RPBE gives CoNiCu (P3m1) a DOS near EF (about ±0.4 eV) of 1.068 states/eV per atom, a spin polarization near the Fermi level of -66.12 % and a highest spin magnetic moment among all atomic sites of 1.727 μ_B.
rev-vdW-DF2 predicts that a two-dimensional (2D) nanosheet of GST-124 (GeSb2Te4) (two layers, turned 180°, Te over Te) has a lattice constant a of 4.238 Å, a nearest-neighbor distance averaged over all atoms of 2.980 Å, a thickness d from the bottommost to the topmost atom of 26.17 Å and a center-to-center interlayer distance of 15.05 Å.